| Compound | Symmetry | Case | Method | Remark | Density of states within about 0.2 eV of the Fermi level [states/eV per atom] |
|---|---|---|---|---|---|
| NbW (010) surface | Amm2 | 11.2 Å slab | DFT (PBEsol) | doubtful | 0.986 |
| Mg3Ga (311) surface | Pm-3m | 11.7 Å slab | hybrid DFT (HSE06) | - | 0.345 |